First-principles data

With r²SCAN, we obtain for substitutional Ru on a Mo site at the tetragonal MoSi2(110)/β-Si3N4(0001) coincidence interface (most stable site, one solute atom per 0.53 nm², matched at 3:1 surface cells, rotated by 29.9°, Si3N4 strained by 3.1% and 2.8%) (remark: an idealized interface, with no sites tried inside the Si3N4) a nearest Si neighbour distance from the Ru solute of 2.43 Å, a nearest Mo neighbour distance from the Ru solute of 3.07 Å, a nearest N neighbour distance from the Ru solute of 3.33 Å, an atoms-in-molecules (AIM) charge of the Ru solute atom of -1.03 e, a local magnetic moment of the Ru solute from Hirshfeld analysis of 0.00 μB and a V_Vor(Ru solute) of 13.2 Å³.